Ti2Ru [I4/mmm], Ta substituting for Ti, 1 in 18
functional: DFT (r2SCAN)
density of states within about 0.4 eV of the Fermi level: 0.896 states/eV per atom

MgLaSb<sub>2</sub> [P4/nmm]
functional: r²SCAN+SOC
density of states within about 0.4 eV of the Fermi level: 0.429 states/eV per atom

TiAl<sub>3</sub> [I4/mmm], La<sub>Ti</sub> (site 2 of 2), 25% La
functional: DFT (PBEsol)
density of states within about 0.4 eV of the Fermi level: 0.441 states/eV per atom

Ti<sub>5</sub>Hf<sub>2</sub>C<sub>2</sub>N<sub>5</sub> [P-1], V<sub>N</sub><sup>0</sup> (next to 6 Ti), 28-atom cell
functional: DFT (PBEsol)
density of states within about 0.4 eV of the Fermi level: 0.348 states/eV per atom

famatinite-type Cu<sub>3</sub>SbSe<sub>4</sub>, Ag<sub>Cu</sub> (site 1 of 2), 1 in 12
functional: HISS
density of states within about 0.4 eV of the Fermi level: 0.052 states/eV per atom

KLi<sub>6</sub>IrO<sub>6</sub> [R-3m], V<sub>O</sub><sup>0</sup>, 28-atom cell
functional: DFT (LDA)
density of states within about 0.4 eV of the Fermi level: 0.367 states/eV per atom
spin polarisation near the Fermi level: -58.45 %
net spin moment of the cell: 4 μB
largest spin moment on one atom: 1.306 μB

Cr3Si-type Nb<sub>3</sub>Si, Bi<sub>Si</sub>, 6.25% Bi
functional: DFT (r2SCAN)
density of states within about 0.4 eV of the Fermi level: 0.980 states/eV per atom

Co2PdCu3Sn2 [Fmmm]
functional: DFT (PBEsol)
density of states within about 0.4 eV of the Fermi level: 0.775 states/eV per atom
spin polarisation near the Fermi level: -32.01 %
highest zone-centre vibration of the computed cell: 240.4 cm⁻¹
largest spin moment on one atom: 0.685 μB
energy of mixing from Co3Cu3Sn2 and Pd3Cu3Sn2 in the Pmmm structure: 15.47 meV/atom

Nb<sub>4</sub>AuZnC<sub>2</sub> [P-6m2], C<sub>i</sub><sup>0</sup>, 32-atom cell
functional: BLYP
density of states within about 0.4 eV of the Fermi level: 0.460 states/eV per atom

Y<sub>5</sub>Sb<sub>3</sub> [P6<sub>3</sub>/mcm]
functional: hybrid DFT (HSE06)
density of states within about 0.4 eV of the Fermi level: 0.612 states/eV per atom

Ge<sub>3</sub>C<sub>2</sub> [I-4m2], In<sub>Ge</sub> (site 1 of 4), 16.7% In
functional: DFT (PBEsol)
density of states within about 0.4 eV of the Fermi level: 0.161 states/eV per atom

Nb<sub>2</sub>Mn<sub>3</sub>Pt [R-3m], Au<sub>Pt</sub>, 1 in 4
functional: hybrid DFT (HSE06)
density of states within about 0.4 eV of the Fermi level: 0.613 states/eV per atom

Ni6AuAg3In2 [P3m1]
functional: DFT (r2SCAN)
density of states within about 0.4 eV of the Fermi level: 1.035 states/eV per atom

NbW<sub>3</sub>S<sub>3</sub>Se<sub>5</sub> [Cm], V<sub>W</sub><sup>0</sup> (site 1 of 3), 24-atom cell
functional: rVV10
remark: doubtful: the cell, or its vacuum, may be too small for this result
density of states within about 0.4 eV of the Fermi level: 0.487 states/eV per atom

T′-La<sub>2</sub>CuO<sub>4</sub> [I4/mmm], As<sub>O</sub> (6-fold site), 1 in 20
functional: DFT (PBEsol)
density of states within about 0.4 eV of the Fermi level: 0.188 states/eV per atom

Co4IrPtPd2Si4 [I-42m]
functional: DFT (PBEsol)
density of states within about 0.4 eV of the Fermi level: 0.818 states/eV per atom
energy of mixing from Co2PtPdSi2 and Co2IrPdSi2 in the P-4m2 structure: -0.617 meV/atom